Mg3Cu2 [P4/mbm] / r2SCAN / incompressibility 64 GPa
Mg2TiIn4 [I4/mmm] / r2SCAN / incompressibility 62 GPa
Sr2N2S [C2/c] / r2SCAN / incompressibility 55 GPa
Cs3Fe2Cl9 [P-3m1] / r2SCAN+U+rVV10 / incompressibility 22 GPa